When BiAg$_{4}$Au$_{5}$ (P3m1) is calculated with optB88-vdW, the density of states within about 0.2 eV of the Fermi energy is 0.303 states/eV per atom.

We ran PBEsol+SOC on Fe (Fm-3m) (+1% uniaxial strain along [111]) and found that its density of states within about 0.2 eV of the Fermi energy is 1.654 states/eV per atom and its largest orbital moment magnitude on any atom is 0.010 μB.